Calculated properties

NbTiCN [R3m, #160], shear strain of +3.38% between the [1-100] and [0001] directions | PBE | average DOS within approximately ±0.2 eV of the Fermi level 0.355 states/eV per atom | E_strain 7.278 meV/atom | shearing stress 6.555 GPa
Bi3La5 [P63/mcm, #193] | r²SCAN | D_calc 7.940 g/cm³ | mean nearest-neighbour (NN) spacing 3.307 Å | a 9.728 Å | c 6.745 Å | average distance from the Bi site to its 11 nearest neighbors 3.573 Å